Li2CuTeS3I (Cm)
functional: GLLB-SC
conduction-band effective mass: 0.40 mₑ

Sn5S7Se3 (P3m1)
functional: optB88-vdW
conduction-band effective mass: 0.35 mₑ

NaLiNb2O6 (R3)
functional: DFT (r2SCAN)
conduction-band effective mass: 1.37 mₑ

Hf3ZrO8 (P-4m2)
functional: AM05
conduction-band effective mass: 0.91 mₑ

Sc7InN8 (P2/m)
functional: mBJ
remark: doubtful
conduction-band effective mass: 0.41 mₑ

SbNbC2, 2D form, in-plane uniaxial ε = +2.4%, ⊥ shortest lattice translation, other dimensions kept constant
functional: DFT (LDA)
conduction-band effective mass: 0.29 mₑ

HfZr3S8 (C222)
functional: DFT (PBE)
conduction-band effective mass: 0.21 mₑ

Sn5MgO6 (P4mm), (001)-plane biaxial strain: +2.25%
functional: DFT (LDA)
conduction-band effective mass: 0.31 mₑ

Pb8S3Se5 (Pm), (001)-plane biaxial strain: +0.8%
functional: mBJ
remark: doubtful
conduction-band effective mass: 0.23 mₑ

GaTe, 2D form
functional: revTPSS
conduction-band effective mass: 0.27 mₑ

Al8C4S3O (R3m)
functional: DFT (PBEsol)
conduction-band effective mass: 0.32 mₑ

ZrTiO4 (Pmmm), uniaxial [001] strain of +1%
functional: DFT (r2SCAN)
remark: doubtful
conduction-band effective mass: 1.14 mₑ

spinel ZnIn2O4 (Fd-3m), +2% uniaxial strain along [111]
functional: DFT (r2SCAN)
conduction-band effective mass: 0.20 mₑ

Ga2AlN3 (P3m1), (0001)-plane biaxial strain: +0.5%
functional: DFT (PBE)
conduction-band effective mass: 0.21 mₑ

BiSeI (Pnma), +1.6% uniaxial strain along [010]
functional: DFT (LDA)
conduction-band effective mass: 0.25 mₑ

rhombohedral double perovskite Ba2BiTaO6
functional: vdW-DF2
conduction-band effective mass: 0.49 mₑ

CdTeO4 (F-43m), at 1.5 GPa
functional: r2SCAN+rVV10
conduction-band effective mass: 0.35 mₑ

MgZnHf2O6 (Pmc2_1)
functional: DFT (PBE)
conduction-band effective mass: 0.43 mₑ

Ba2ZrTiO6 (P4/mmm)
functional: DFT (PBEsol)
remark: doubtful
conduction-band effective mass: 0.67 mₑ

cubic K2TeCl6, at 1 gigapascals
functional: DFT (PBEsol)
conduction-band effective mass: 0.47 mₑ

GaAl4P5 (R3m)
functional: DFT (PBE)
conduction-band effective mass: 0.34 mₑ

In3GaP4 (P-43m), (111)-plane biaxial strain: -1.2%
functional: DFT (PBE)
conduction-band effective mass: 0.06 mₑ

Mg2CdHg2Te5 (I-4m2), (110)-plane biaxial strain: -3%
functional: DFT (LDA)
conduction-band effective mass: 0.06 mₑ

perovskite MgGeO3 (Pnma), uniaxial [001] strain of -1.5%
functional: DFT (PBEsol)
conduction-band effective mass: 0.39 mₑ